Calculated properties

rhombohedral WO3 (tungstic oxide) (R3c) by r2SCAN → density 7.14 g/cm³, energy above competing phases 10 meV/atom, cohesive energy 6.43 eV/atom; vs experiment: WO3 (P21/c): density = 7.29 g/cm³ (298 K), cohesive energy = 2439.8 kJ/mol (atomisation enthalpy at 298 K)
hexagonal ScPt2Ge (P6_3/mmc) by r2SCAN → density 12.38 g/cm³, energy above competing phases 29 meV/atom, cohesive energy 5.83 eV/atom, states at Fermi level 0.33 per eV per atom
cubic GdPd4In3 (Im-3m) by r2SCAN → density 10.34 g/cm³, cohesive energy 4.08 eV/atom, states at Fermi level 0.46 per eV per atom
tetragonal BeB2S4 (I-4) by r2SCAN → density 2.66 g/cm³, cohesive energy 4.67 eV/atom